Simulation summary

a-InGaZnO4 model prepared by cooling at 3 K/ps, Ga atom (bonded to 4 O; 3.93 Å from the defect) at an O vacancy holding one H (charge +1; as H on metal; the missing O was bonded to 1 In, 1 Ga and 2 Zn; nearest metals Zn at 1.8 Å, In at 2.2 Å, Zn at 2.3 Å, Zn at 3.0 Å and Ga at 3.1 Å); HSE06 on r2SCAN geometries (remark: such values missed their lab check; a learned potential made the glass); C_Q(⁷¹Ga): -17.1 MHz